DFT results

ZrO2:Sr (tetragonal P42/nmc, 6.25 cat.% Sr, compensating V_O at 3.12% of O sites, dopants sequentially filling adjacent cation planes ⊥ polar-phase c axis), stress-free, Zr30Sr2O62 cell by r2SCAN+rVV10 (remark: not checked against measurements; the tetragonal cell is distorted, and is tetragonal only on average) => B_VRH 200 GPa, Hill-averaged shear modulus 79 GPa